Calculated properties

Q: What does MS2 give for ordered Ta$_{0.5}$Nb$_{0.5}$S$_{2}$ (space group I4$_{1}$md, No. 109) (remark: doubtful: it includes the strain energy of another functional's geometry)?
A: The mixing energy relative to NbS$_{2}$ and TaS$_{2}$ in the P42/mnm structure is -3.479 meV atom⁻¹.